r2SCAN+rVV10 gives monoclinic V<sub>2</sub>HgO<sub>6</sub> (space group #12) a ΔE<sub>f</sub> of -2.1 eV/atom. DFT (r2SCAN) gives monoclinic Sc<sub>5</sub>Au<sub>3</sub>Ag<sub>2</sub>O<sub>10</sub> (space group #12) a ΔE<sub>f</sub> of -2.5 eV/atom. DFT (r2SCAN) gives Pb4PtIr3O13 (space group R3m) a ΔE<sub>f</sub> of -1.1 eV/atom. r2SCAN+rVV10 predicts that Mg34HgZnSe36 (space group P-3m1) has a ΔE<sub>f</sub> of -1.4 eV/atom. DFT (r2SCAN) gives Na5InO4 (space group Pmmn) a ΔE<sub>f</sub> of -1.6 eV/atom. r2SCAN+rVV10 gives monoclinic IrAlBr<sub>2</sub>Cl<sub>4</sub> (space group #15) a ΔE<sub>f</sub> of -1.2 eV/atom. hybrid DFT (HSE06) gives monoclinic TiO<sub>2</sub> (space group #12) a ΔE<sub>f</sub> of -3.2 eV/atom. When TiO2 (phase not stated) is measured, the formation enthalpy is -944.7 kJ/mol (298 K). DFT (r2SCAN) predicts that monoclinic WLiCs<sub>2</sub>AsSe<sub>3</sub> (space group #9) has a ΔE<sub>f</sub> of -0.9 eV/atom.